DFT results

According to r2SCAN ΔSCF, the lanthanum-chlorine pair (La_Al–Cl_O) in alpha-alumina (R-3c) (charge +1, atom: Cl with 3 Al at 2.14 to 2.24 Å, 1 La at 2.66 Å and 7 O at 2.68 to 2.76 Å, part of the defect) (remark: such values missed their lab check, which had only other elements) has a Cl 2p XPS chemical shift vs. Cl on the O site (q = +1) of -0.40 eV, an initial-state contribution to the Cl 2p core-level shift relative to substitutional Cl on the O site in charge state +1 of -0.34 eV and a Cl 2p XPS shift due to final-state effects (referenced to chlorine substituting for oxygen in the +1 charge state) of -0.06 eV.
According to HISS + transition-state theory with a kT/h prefactor, a C dangling bond (backed by three C) near the SiO2/diamond(111) interface (0.7 Å into the diamond from interface 1, total charge 0, reaction: C• + H2O → C-OH + H) (remark: one path at one site in one model; not checked against measurements) has a log10 of the forward rate constant (s⁻¹) from the ZPE-corrected barrier at 125 °C of -28.0, a log10 of the forward rate constant (s⁻¹) from the ZPE-corrected barrier at 400 °C of -11.0, a log10 kr (s⁻¹, ZPE-corrected, T = 125 °C) of -0.4 and a log10 kr (s⁻¹, ZPE-corrected, T = 400 °C) of 5.3.
At the rev-vdW-DF2 level, the band of the Hf-C stretch of CH3 bonded to Hf (mixed with the torsion of OH bonded to Si; one mode per cell) at the reacting site after the step O-H* + HfCp2Me2 → O-Hf(C5H5)2Me* + CH4 on α-cristobalite SiO2(101) with 4.9 single silanols per nm² (1.6 nm² cell) (remark: such values missed their lab check in r2SCAN+rVV10; the product may have lower forms) shows a harmonic vibrational frequency of 462 cm⁻¹.
At the hybrid DFT (HSE06) level, the zinc-titanium pair (Zn_Al–Ti_Al) in wurtzite aluminum nitride (P63mc) (minimum-energy configuration at every charge state) (remark: not checked against measurements) shows a ΔE_form at ε_vol = -1.5% (hydrostatic), q = -1, EF at VBM of 174 meV, a ΔE_form at ε_vol = +1.5% (hydrostatic), q = -1, EF at VBM of -172 meV, a change in defect formation energy at -2% biaxial strain in the (001) plane for charge state -1, with the Fermi level at the VBM of 630 meV, a change in defect formation energy at +2% biaxial strain in the (001) plane for charge state -1, with the Fermi level at the VBM of -666 meV, a ΔE_form (-1% strain, uniaxial stress ∥ [100], q = -1, EF at VBM, most stable orientation) of 112 meV and a ΔE_form (+1% strain, uniaxial stress ∥ [100], q = -1, EF at VBM, most stable orientation) of -125 meV.
At the LAK on r2SCAN geometries level, an O atom (bonded to 4 In; to 3 In without the defect; 2.19 Å from the defect) at interstitial H (charge -1; as a hydroxyl; nearest metals In at 2.4 Å, In at 2.6 Å, In at 2.6 Å, In at 2.9 Å and In at 2.9 Å) in In2O3 in the amorphous phase (remark: such values missed their lab check; a learned potential made the glass; it may ionize in a larger cell; metals trap two of the electrons, and in HSE06 such forms are almost never as stable as charge +1; includes a lasting rearrangement of the glass) shows a nuclear quadrupole coupling constant C_Q of ¹⁷O of -3.08 MHz.
According to LAK on r2SCAN geometries, an O atom (bonded to 1 In and 2 Ga; 3.99 Å from the defect) at interstitial H (charge +1; as a hydroxyl; nearest metals Ga at 2.4 Å, Ga at 2.4 Å, In at 2.8 Å, In at 2.9 Å and Ga at 3.0 Å) in amorphous In-Ga oxide (In:Ga = 1:1) (remark: such values missed their lab check; a learned potential made the glass; includes a lasting rearrangement of the glass) has a nuclear quadrupole coupling constant C_Q of ¹⁷O of 4.50 MHz.
According to DD-PBE0 on HSE06 geometries, a lanthanum substitutional on hafnium (La_Hf) in hafnium oxide (HfO2) (Pca21) (charge +1, spin 1, about C1 symmetry, nucleus: O with 3 Hf at 2.13 to 2.24 Å and 1 O at 2.29 Å, with the most spin) (remark: a lower, rearranged state exists; the defect's images may have set the spin's place; the electron may be partly the host's own) has a ¹⁷O isotropic hyperfine coupling constant of -25.9 MHz, a uniaxial hyperfine constant b of the oxygen-17 nucleus (A∥ = a + 2b) of -44.9 MHz, an e²qQ/h for ¹⁷O of -8.70 MHz and a local spin population from Voronoi analysis of 0.565 electrons.
According to LAK ΔSCF on r2SCAN geometries, a Zn atom (with a share of the trapped electrons; neighbours O at 1.92 and 1.98 Å; nearest metal Zn at 2.40 Å; 2.07 Å from the defect) at an O vacancy holding one H (charge -1; as H on metal; the missing O was bonded to 1 In and 3 Zn; nearest metals Zn at 1.9 Å, Zn at 2.1 Å, In at 2.3 Å, Zn at 2.4 Å and Zn at 2.8 Å) in amorphous In-Zn oxide (In:Zn = 1:2) (remark: not checked against measurements; a learned potential made the glass; it may ionize in a larger cell; metals trap two of the electrons, and in HSE06 such forms are almost never as stable as charge +1; without the cell's charged background, about 0.2 eV higher per unit of positive charge) has a core-electron binding energy shift ΔCEBE of Zn 2p from the Zn mean in the defect-free film of -0.10 eV.